Computed values

At the transition-state theory on r2SCAN+rVV10 level, TiCl4 adsorbed on a full inhibitor layer of aniline (bound by aniline → C6H6N* + ½ H2; 1.9 per nm²) on bare Ru(0001) surface (supercell area 1.57 nm², p_gas = 10 Pa) (remark: not checked against measurements; with estimated vibrations) shows a log10(θ) at adsorption-desorption equilibrium for the intact molecule, 250 °C, reactions ignored of 0.0.
According to transition-state theory on ωB97M-V//r2SCAN+rVV10, bis(cyclopentadienyl)dihydridomolybdenum adsorbed on OH- and NH-terminated β-Si3N4(0001) (6.0 OH/nm², 6.0 NH/nm²) (supercell area 1.50 nm², p_gas = 10 Pa) (remark: not checked against measurements; the slab has a lower form) has a log10(θ) at adsorption-desorption equilibrium for the intact molecule, 250 °C, reactions ignored of -5.0.
According to transition-state theory on rev-vdW-DF2//r2SCAN+rVV10, methoxo(methyl)bis(methylcyclopentadienyl)hafnium adsorbed on a full inhibitor layer of ethanol (bound by EtOH → C2H5O* + ½ H2; 6.7 per nm²), less one molecule per cell, on bare W(110) surface (supercell area 1.48 nm², p_gas = 10 Pa) (remark: not checked against measurements; the reference layer relaxed to a lower form; with estimated vibrations) has a log10(θ) at adsorption-desorption equilibrium for the intact molecule, 250 °C, reactions ignored of -10.2.
At the transition-state theory on optB88-vdW//r2SCAN+rVV10 level, RuO4 adsorbed on a full inhibitor layer of CF3COOH (bound by CF3COOH + OH* → C2O2F3* + H2O; 3.4 per nm²) on a-SiO2 (4.1 OH/nm²) (supercell area 1.45 nm², p_gas = 10 Pa) (remark: not checked against measurements; one patch of a glass that a learned potential made; the slab has a lower form; with estimated vibrations) shows a log10(θ) at adsorption-desorption equilibrium for the intact molecule, 250 °C, reactions ignored of -7.5.
At the transition-state theory on rev-vdW-DF2//r2SCAN+rVV10 level, tricarbonyl(trimethylenemethane)ruthenium adsorbed on a full inhibitor layer of bis(dimethylamino)dimethylsilane (bound by SiMe2(NMe2)2 + H* → SiC4H12N* + C2H7N; 1.7 per nm²) on amorphous HfO2 with 6.7 OH per nm² (1.19 nm² cell, gas at 10 Pa) (remark: not checked against measurements; one patch of a glass that a learned potential made; with estimated vibrations) shows a log10(θ) at adsorption-desorption equilibrium for the intact molecule, 250 °C, reactions ignored of -10.7.
According to transition-state theory on r2SCAN+rVV10, trimethylindium adsorbed on a-Al2O3 (7.2 OH/nm²) (supercell area 1.11 nm², p_gas = 10 Pa) (remark: not checked against measurements; includes a surface proton's move; one patch of a glass that a learned potential made; the slab has a lower form) has a log10(θ) at adsorption-desorption equilibrium for the intact molecule, 250 °C, reactions ignored of -2.2.
According to transition-state theory on optB88-vdW//r2SCAN+rVV10, MoCl5 adsorbed on a full inhibitor layer of butanal (bound by butanal → C4H7O* + ½ H2; 5.9 per nm²) on bare Mo(110) surface (supercell area 1.54 nm², p_gas = 10 Pa) (remark: not checked against measurements; each molecule is taken to wait as the bound ion; it binds more strongly between the inhibitors; the adsorbed precursor is ionized, so this holds only at about one per cell; with estimated vibrations) has a log10(θ) at adsorption-desorption equilibrium for the intact molecule, 400 °C, reactions ignored of -2.1.
According to transition-state theory on rev-vdW-DF2//r2SCAN+rVV10, RuO4 adsorbed on a full inhibitor layer of trimethoxy(propyl)silane (bound by Si(nPr)(OMe)3 → SiC5H13O2* + CH3O*; 1.7 per nm²) on bare TiN(100) (1.78 nm² cell, gas at 10 Pa) (remark: not checked against measurements; with estimated vibrations) has a log10(θ) at adsorption-desorption equilibrium for the intact molecule, 250 °C, reactions ignored of 0.0.